At the scalar-relativistic r2SCAN level, an isolated pair of neutral S and Ni atoms (lowest electronic state found) shows an energy of the highest occupied orbital at an internuclear distance of 0.5 Å of -5.95 eV, an energy of the highest occupied orbital at an internuclear distance of 0.6 Å of -6.39 eV, an energy of the highest occupied orbital at an internuclear distance of 0.7 Å of -6.19 eV, an energy of the highest occupied orbital at an internuclear distance of 0.8 Å of -5.85 eV, an energy of the highest occupied orbital at an internuclear distance of 0.9 Å of -5.58 eV and an energy of the highest occupied orbital at an internuclear distance of 1 Å of -5.29 eV. At the r²SCAN level, a Ga atom (bonded to 5 O; 3.47 Å from the defect) at an O vacancy holding one H (charge +1; as H on metal; the missing O was bonded to 4 Ga; nearest metals Ga at 1.8 Å, Ga at 2.1 Å, Ga at 2.2 Å, Ga at 2.3 Å and Ga at 3.4 Å) in amorphous Ga2O3 (remark: such values missed their lab check; a learned potential made the glass) shows a ⁷¹Ga C_Q of 9.9 MHz and a quadrupole asymmetry parameter η of 0.74. At the rev-vdW-DF2//r2SCAN+rVV10 level, the reaction Ca(acac)* + Hacac(g) → Ca(acac)2* + H* (on O) at a top Ca atom (originally bonded to 5 O) on bare CaO(100) (1.37 nm² cell) (remark: not checked against measurements) shows a reaction energy of the ligand uptake step of -1.88 eV. According to transition-state theory on r2SCAN+rVV10, pentakis(dimethylamido)tantalum adsorbed on a full inhibitor layer of acetic acid (bound by AcOH + OH* → C2H3O2* + H2O; 3.4 per nm²), less one molecule per cell, on amorphous SiO2 with 4.1 OH/nm² (1.45 nm² periodic slab, gas held at 10 Pa) (remark: not checked against measurements; one patch of a glass that a learned potential made; the slab has a lower form; with estimated vibrations) has a log10 of the equilibrium fractional coverage by the intact molecule at 250 °C, ignoring reactions of -8.8. At the rev-vdW-DF2//r2SCAN+rVV10 level, the reaction TaCl5 → TaCl4* + Cl* at a full inhibitor layer of aniline (bound by aniline → C6H6N* + ½ H2; 2.0 per nm²) on bare W(110) surface (simulation cell cross-section 1.48 nm²) (remark: not checked against measurements; the inhibitors move aside, over an unknown barrier) shows a transition-state energy relative to the separated reactants of -2.14 eV, an activation barrier from the adsorbed state of 0.23 eV and a ΔE_rxn (separated reactants → adsorbed products) of -3.48 eV. At the HSE06 on r2SCAN geometries level, an O atom (bonded to 1 Ga and 3 Zn; 2.84 Å from the defect) at an O vacancy (charge +2; the missing O was bonded to 1 In, 1 Ga and 2 Zn; nearest metals Ga at 2.0 Å, Zn at 2.1 Å, Zn at 2.6 Å, In at 2.7 Å and Zn at 3.2 Å) in a-InGaZnO (In:Ga:Zn = 1:1:4) (remark: such values missed their lab check; a learned potential made the glass; includes a lasting rearrangement of the glass) shows a ¹⁷O C_Q of 3.65 MHz. At the optB88-vdW//rev-vdW-DF2 level, the CuAl2 (112) surface (I4/mcm) (outer planes as cut: Al/Al2Cu2/Al/Al at depths of 0.0/0.7/1.3/2.1 Å, axes: 6.0 × 6.0 × 4.9 Å) (remark: not checked against measurements) shows a surface formation energy of 1.17 J m⁻². At the optB86b-vdW level, 1L-WSSe on 1L-MoSe2 (AbA/CaC, Se-W-S bottom to top) (stacking order: bottom → top, anions: uppercase, in-plane lattices: strained to match) (remark: not checked against measurements) shows an electrostatic potential step Δφ across the slab (vacuum above minus below) of -637.0 mV, an ω_shear (rigid layers) of 16.4 cm⁻¹ and a rigid-layer breathing mode frequency of 27.8 cm⁻¹. At the rev-vdW-DF2 level, 2-atom Rh cluster on F-covered Si(100)-(2×1), each dimer atom bearing one F (energetically lowest form found, including reactive binding to the surface) (remark: the same calculation in r2SCAN+rVV10 missed its lab check; an atom lies within the surface; it reacts with the surface, and a lower structure may well be missing) shows a binding energy per atom relative to isolated adatoms (positive = bound) of 0.18 eV, an energy per atom above the bulk-metal reference of 0.71 eV and a binding energy per atom relative to free atoms (positive = bound) of 5.41 eV. According to transition-state theory on r2SCAN+rVV10, the reaction P-O + H2 → P-H + H-O of one molecule with one P-O bond in phosphosilicate glass with one P to eight Si (modelled as Si32P4O74) (at one 1.57 Å bond picked as typical, with the attacked P bonded to 4 O, and the leaving O to 1 P and 1 Si at an angle of 153° to the bond) (remark: not checked against measurements; the glass is a bond-switching model; the highest of 2 saddles; the H passes by way of another atom; a higher saddle may lie on the way; no tunnelling or back reaction) has a base-10 logarithm of the ZPE-inclusive rate prefactor in s⁻¹ at 25 °C of 10.4, a log10 of the first-order rate constant in s⁻¹ at 400 °C for a molecule adjacent to the bond of -8.1, a decadic logarithm of the rate in s⁻¹, normalised per bond, with the dissolved molecules in equilibrium with 1 bar of gas at 400 °C of -11.6, a base-10 logarithm of the ZPE-inclusive rate prefactor in s⁻¹ at 400 °C of 10.4, a log10 of the first-order rate constant in s⁻¹ at 900 °C for a molecule adjacent to the bond of -0.3 and a decadic logarithm of the rate in s⁻¹, normalised per bond, with the dissolved molecules in equilibrium with 1 bar of gas at 900 °C of -3.9. At the LDA level, wurtzite GaN with substitutional Zn on 12.5% of cations, charge-compensated by N vacancies on 4.17% of the N sublattice (fully relaxed, one Ga42Zn6N46 SQS, uniform switching through the layered hexagonal (P6_3/mmc) structure) (remark: the same calculation in r2SCAN+rVV10 missed its lab check; real films switch at far lower fields) shows an Ec,int from the path's maximum slope, forward direction of 42.2 MV/cm and a backward intrinsic coercive field (maximum-slope estimate from the switching path) of 40.2 MV/cm. According to binary-encounter-Bethe (BEB) theory on Hartree-Fock orbitals with an ωB97M-V threshold, gaseous SiF(NH2)3 (name: triaminofluorosilane) (remark: not checked against measurements) has a total cross section for ionization by electron impact at 70 eV of 10.6 Å², a total cross section for ionization by electron impact at 100 eV of 10.7 Å², a total cross section for ionization by electron impact at 200 eV of 8.91 Å², a total cross section for ionization by electron impact at 500 eV of 5.43 Å² and a total cross section for ionization by electron impact at 1000 eV of 3.34 Å². According to PBE0-D3(BJ)/SMD//B3LYP-D4, the aqueous cleavage of the Si-Si bond of Si(OSiH3)(SiH3)(OH)-SiH3 (a cluster model of silicon with oxygen) by OH⁻ (3 additional explicit water molecules, 1 M etchant, associative mechanism) (remark: this method missed its lab check; the change with temperature is unreliable) has a log10 of the per-bond transition state theory rate in s⁻¹ at 80 °C in 1 M etchant of 4.7. According to r2SCAN on HSE06 geometries, a Cr_{Si} center in β-Si3N4 (charge -1, spin 3/2, about Cs symmetry, nucleus: Si with 4 N at 1.68 to 1.75 Å, 3.01 Å from the atom with the most spin) (remark: the isotropic part lacks core polarization) has an isotropic hyperfine constant a(²⁹Si) of -6.67 MHz and an axial spin-dipolar term b of the ²⁹Si A-tensor (A∥ = a_iso + 2b) of -0.69 MHz. At the PBEsol ΔSCF on HSE06 geometries level, a Si atom (bonded to 4 Si at 2.33 to 2.35 Å; 3.1 Å from the defect's centre; 6.5 Å into the Si from the interface) at interstitial H (charge +1; 7.3 Å into the Si from the interface) in a stack of model structure 2 for the SiO2-on-Si(001) system (remark: atoms' shifts narrowly missed their lab check; one small model of the interface; the frozen core made Si's shifts 12% too large in test molecules) shows a ΔEB(Si 2p) relative to the same atom in the defect-free system of 0.38 eV, a Si 2p ΔBE, initial-state part (with defect minus without, same atom) of 0.39 eV and a final-state relaxation contribution to the Si 2p BE shift vs. the same atom with no defect of -0.01 eV. According to HSE06, regular Si-O bond near the a-HfO2/a-SiO2 interface (1.3 Å into the amorphous SiO2 from interface 1, total charge 0, reaction: Si-O + HF → Si-F + H-O) (remark: one path at one site in one model; an end point may not be fully relaxed; not checked against measurements) has a final-state energy relative to the isolated neutral site and gas-phase HF of 1.32 eV. According to r²SCAN, wurtzite Al0.67Sc0.33N doped with 16.7% Gd on the cation sites (zero pressure, one Al24Sc16Gd8N48 SQS) has a longitudinal bulk acoustic wave velocity along the c axis, open circuit of 7.16 km/s. At the r²SCAN level, a Ga atom (bonded to 4 O; 3.28 Å from the defect) at interstitial H (charge -1; as a hydroxyl; nearest metals Ga at 2.3 Å, Ga at 2.6 Å, Ga at 2.7 Å, In at 2.8 Å and Ga at 3.1 Å) in amorphous In-Ga mixed oxide with a molar In-to-Ga ratio of 1:2 (remark: such values missed their lab check; a learned potential made the glass; metals trap two of the electrons, and in HSE06 such forms are almost never as stable as charge +1; includes a lasting rearrangement of the glass) shows a ⁷¹Ga C_Q of 18.9 MHz and a quadrupole asymmetry parameter η of 0.28. At the r2SCAN+rVV10 level, monoclinic (P21/c) HfO2 with La on 12.5% of the cation sites and compensating vacancies on 3.12% of the O sites, with the dopants clustered on neighbouring sites (Hf28La4O62 supercell, zero stress) shows a beta angle of the monoclinic unit cell of 97.3 degrees and a cell volume normalised by the number of cation sites of 35.62 Å3. According to PBEsol, LaAuSb (P63/mmc) (r2SCAN-optimized geometry) (remark: without dispersion, so weakly bound layers or chains may lie too far apart; its Fermi surface is small, so slight doping could change this greatly) has a ρλ along the a axis at constant λ of 227 ×10⁻¹⁶ Ω m², a ρλ along the c axis at constant λ of 526 ×10⁻¹⁶ Ω m² and a resistivity-mean free path product ρλ in the constant-λ approximation (from the orientationally averaged conductivity) of 280 ×10⁻¹⁶ Ω m². According to PBE0-D3(BJ), gaseous Ag(hfac)(PH3) (hfac: hexafluoroacetylacetonato) has a shortest Ag–O bond distance between the central atom and a ligand of 2.217 Å, a longest Ag-O bond length, centre to ligand of 2.220 Å, a central-atom-to-ligand Ag-P distance of 2.308 Å, an intrinsic atomic orbital (IAO) charge of the central Ag atom of 0.63 e and a q(Ag) of the central atom from Bader analysis of 0.53 e. At the LDA on rescaled PBEsol geometries level, the (13 11 -1) surface of Cu (Fm-3m) (non-reconstructed, misoriented from the (110) plane) (remark: not checked against measurements) shows a work function φ of 4.73 eV. At the rev-vdW-DF2//r2SCAN+rVV10 level, the etch step *HfF2 + HCl(g) → *HfF2-Cl + H (on 1 O) (HCl splitting its H-Cl bond) on fluorinated monoclinic HfO2(001), with 7.6 bridging F per nm² (1.06 nm^2 surface supercell) (remark: not checked against measurements; the surface is metastable, as it has a lower form) shows an energy of reaction, separated reactants to product of -1.18 eV. At the PBEsol on rescaled r2SCAN geometries level, a free-standing 1.7 nm thick (001) film of TiSi2 (Fddd) (with a the shortest axis and c the longest, 8 atomic layers, with 5.1 N atoms/nm² adsorbed in an ordered layer on the top face) (remark: functionals differ widely on its moments) shows a largest local magnetic moment on any atom of 0.00 Bohr magnetons.